compound, case, functional, remark, all-site mean magnitude of C_Q (eQV_zz/h) for ⁶⁷Zn [MHz], ⁶⁷Zn QCC C_Q (mean magnitude over the 18 atoms with oxygen coordination number 4) [MHz], ⁶⁷Zn QCC C_Q (mean magnitude over the 4 atoms with oxygen coordination number 5) [MHz]
amorphous InGaZnO4 of low density (5.24 g/cm³), "24 Zn atoms, defect-free, quenched sample 5", r2SCAN with semicore states, such values missed their lab check; a learned potential made the glass, 23.8, 21.6, 17.6